Q: What does HSE06 on r²SCAN geometries give for an O atom (bonded to 1 In, 1 Ga and 2 Zn; 2.76 Å from the defect) at an O vacancy (charge +2; the missing O was bonded to 1 In and 2 Ga; nearest metals Ga at 2.1 Å, In at 2.2 Å, Ga at 2.4 Å, Zn at 3.0 Å and Ga at 3.0 Å) in InGaZnO4 quenched into the amorphous state at 270 K ps⁻¹ (remark: such values missed their lab check; a learned potential made the glass; includes a lasting rearrangement of the glass)?
A: The electric quadrupole coupling constant C_Q of the O-17 nucleus is -3.74 MHz.

Q: What does DFT (r2SCAN) give for an O atom (bonded to 3 Ga at 1.79 to 2.00 Å) in amorphous ternary oxide containing indium and gallium in a mole ratio of 1 to 2 (pristine, quenched model 2) (remark: such values missed their lab check; a learned potential made the glass)?
A: The electric quadrupole coupling constant C_Q of the O-17 nucleus is 4.35 MHz and the electric-field-gradient (EFG) asymmetry η is 0.40.

Task: estimate the LAK on r²SCAN geometries result for an O atom (neighbours Ga at 1.94 Å (which has 4 O), In at 2.14 Å (5 O), In at 2.16 Å (6 O), In at 2.25 Å (6 O); 3.78 Å from the defect) at interstitial H (charge -1; as H on metal; nearest metals In at 1.9 Å, Ga at 2.0 Å, Ga at 2.1 Å, Ga at 2.8 Å and Zn at 3.4 Å) in amorphous In-Ga-Zn oxide (In:Ga:Zn = 4:2:3) (remark: such values missed their lab check; a learned potential made the glass; usually not the lowest form at this charge).
Answer: electric quadrupole coupling constant C_Q of the O-17 nucleus 3.36 MHz and electric-field-gradient (EFG) asymmetry η 0.23

Q: What does r²SCAN with semicore states give for an O atom (bonded to 1 In, 1 Ga and 2 Zn at 1.85 to 2.27 Å) in a-InGaZnO (In:Ga:Zn = 1:1:2) (pristine, quenched model 2) (remark: such values missed their lab check; a learned potential made the glass)?
A: The electric quadrupole coupling constant C_Q of the O-17 nucleus is 3.07 MHz.

Q: What does HSE06 on r²SCAN geometries give for an O atom (bonded to 1 In, 2 Ga and 1 Zn; 3.63 Å from the defect) at interstitial H (charge -1; as a hydroxyl; nearest metals Zn at 2.4 Å, Zn at 2.4 Å, In at 2.7 Å, In at 2.7 Å and Ga at 2.7 Å) in amorphous In-Ga-Zn oxide (In:Ga:Zn = 5:1:3) (remark: such values missed their lab check; a learned potential made the glass; it may ionize in a larger cell; metals trap two of the electrons, and in HSE06 such forms are almost never as stable as charge +1)?
A: The electric quadrupole coupling constant C_Q of the O-17 nucleus is 3.40 MHz.